Computed values

HSE gives tungsten at the hafnium position (WHf) in ferroelectric orthorhombic HfO<sub>2</sub> (net spin 1 μB at charge +1 and 2 μB at charge 0) (remark: such values missed their lab check) a Franck–Condon shift d<sub>FC</sub> in charge state +1, from the geometry of charge state 0 of 0.94 eV, a Huang–Rhys S of the final charge state +1 after a vertical transition at the geometry of charge state 0 of 18, an effective phonon energy at charge +1, +1/0 configuration coordinate of 45 meV, a Franck–Condon shift d<sub>FC</sub> in charge state 0, from the geometry of charge state +1 of 0.96 eV, a Huang–Rhys S of the final charge state 0 after a vertical transition at the geometry of charge state +1 of 19 and an effective phonon energy at charge 0, +1/0 configuration coordinate of 44 meV. optB88-vdW//rev-vdW-DF2 gives the reaction Co(EtCp)2* → Co(EtCp)* + (EtCp)* on Co/Si-terminated CoSi2(110) (remark: this method puts whole depositions too far uphill) an energy of reaction with all species adsorbed separately of -1.40 eV. rev-vdW-DF2//r2SCAN+rVV10 predicts that the reaction Sn* + 4 F* + 2 SiI4(g) → Sn vacancy + SnF2I2(g) + 2 SiFI3(g) at a top Sn atom (originally bonded to 5 O and 1 F) on fluorinated rutile SnO<sub>2</sub>(110) slab with 9.3 surface F per nm² (1.29 nm² cell) (remark: r2SCAN+rVV10 missed its lab check on which materials etch; sensitive to the slab's thickness) has a ΔE<sub>overall</sub> per atom removed of 2.29 eV. r2SCAN-D4//ωB97X-D3(BJ) predicts that the gas-phase adduct of Mo(CH<sub>3</sub>O)<sub>2</sub>Cl<sub>2</sub> with CH<sub>3</sub>OH preceding protonolysis to Mo(CH<sub>3</sub>O)<sub>3</sub>Cl and HCl (triplet) (remark: not checked against measurements) has a ΔH(298 K) relative to separated reactants of -89.9 kJ mol⁻¹.